First-principles data

GeIn₂S₂Te₂ in Imm2 by r2SCAN+rVV10 (remark: doubtful: it includes the strain energy of another functional's geometry) → enthalpy of formation -0.31 eV/atom
BN (boron nitride), 2D form, under an in-plane biaxial strain of +1% by Tersoff (force field) → strain energy 5.967 meV per atom, average in-plane stress (tensile positive) 3.452 N/m